sapphire (Al₂O₃), Na substituting for Al, charge +1, C3 symmetry, atom: the defect's Na, with 6 O as neighbours | HSE06 at r2SCAN's lattice (remark: the ground state's spin is unsure) | single-atom (Einstein) wavenumber (stiffest axis, with all other atoms held) 338 cm-1
cubic GaAs, S substituting for As neighboring Cu substituting for Ga, charge -1, C3v symmetry, atom: the defect's S, with 1 Cu and 3 Ga as neighbours | RPBE at r2SCAN's lattice | single-atom (Einstein) wavenumber (stiffest axis, with all other atoms held, 64-site cell, one k-point) 261 cm-1